Simulation summary

At the DFT-r2SCAN level, SrPdNiBiSb (No. 129) shows a density of states within about 0.2 eV of the Fermi energy of 0.507 states/eV per atom. At the rVV10 level, C7H5P (No. 7) (remark: doubtful) shows a directionally averaged hole effective mass (harmonic mean) of 2.523 m_0.